Simulation summary

DFT-PBEsol run on Sm2BiO2 in I4/mmm, (101) surface, 11.3 Å film finished: average nearest-neighbor distance = 2.431 angstrom, geometric slab thickness excluding atomic radii = 10.05 angstrom, smallest interatomic separation = 2.154 angstrom
DFT-r2SCAN run on spinel GeCu2O4 in I41/amd, point defect Cr_{Cu}, sublattice concentration 1/8 (remark: doubtful: the moment doesn't fit the electron count, so bands are partly filled on this k-mesh) finished: calculated largest gap near E_F = 0.696 eV, calculated HOMO-LUMO energy gap ΔE_HL = 0.000 eV
DFT-HSE06 run on VW3Cr2B4 in C2, point defect Vac_{W}^{×} (site 1 of 2), supercell size: 30 atoms finished: electronic DOS in a window of about ±0.4 eV centered on the Fermi energy = 0.284 states/eV per atom
SCAN run on NbW2MoTe8 in Pmm2, point defect I_{Te} (next to 1 Nb and 2 W), sublattice concentration 1/16 (remark: doubtful: the average over energy may be far from the value at the Fermi level itself, and can even change the other way) finished: electronic DOS in a window of about ±0.4 eV centered on the Fermi energy = 0.249 states/eV per atom
HSE06+D3 run on Tl2O2ClBr in Pmm2, Se substituting for Br, 1 in 4 finished: calculated largest gap near E_F = 1.446 eV, calculated HOMO-LUMO energy gap ΔE_HL = 1.446 eV, total spin magnetic moment of the cell = 1 μB, max. atomic spin moment m_s = 0.591 μB
DFT-HSE06 run on sodium zinc arsenate in I-4, (100)-oriented surface, thickness t = 7.7 Å finished: calculated band-gap energy = 4.57 eV
DFT-PBEsol run on Sc2Co3Cu2Au2 in Fmm2 finished: total magnetic moment per atom = 0.37 μ_B/atom
DFT-PBEsol run on Co2PtNi2 in I4/mmm, (110) surface, 7.3 Å film finished: surface energy = 2.49 J m⁻²
DFT-HSE06 run on ordered Hg0.75Zn0.25Te in I-42m finished: calculated largest gap near E_F = 0.390 eV, calculated HOMO-LUMO energy gap ΔE_HL = 0.390 eV
DFT-r2SCAN run on Mg2CdZn3O6 in Pm, neutral Cd interstitial, 24-atom cell, from the pure elements finished: formation energy E_f = 3.58 eV
WC run on Ca2Pt6Si3 in P31m, In substituting for Si, 1 in 9 (remark: doubtful: it includes the strain energy of another functional's geometry) finished: substitution energy E_sub = 1.60 eV
r²SCAN+rVV10 run on R-phase BFO, point defect Te_{Bi}, sublattice concentration 1/6 finished: calculated largest gap near E_F = 1.545 eV, calculated HOMO-LUMO energy gap ΔE_HL = 0.000 eV
DFT-r2SCAN run on ZrCoSi in P4/nmm, (100)-oriented surface, thickness t = 9.3 Å finished: workfunction = 3.88 eV
DFT-PBEsol run on AgAlS2 in P3m1, Ca substituting for Ag, 11.1% Ca finished: reflectance at 589 nm = 26.55 %, refractive index at 589 nm = 3.123, optical extinction coefficient at a wavelength of 589 nm = 0.078, refractive index at 193 nm = 2.265, optical extinction coefficient at a wavelength of 193 nm = 2.055
DFT-PBEsol run on D03 V3Al, (110)-oriented surface, thickness t = 8.5 Å finished: surface energy = 2.42 J m⁻²
DFT-r2SCAN run on Ir2RhCo3 in P3m1, (11-20)-oriented surface, thickness t = 6.6 Å finished: calculated band-gap energy = 0.00 eV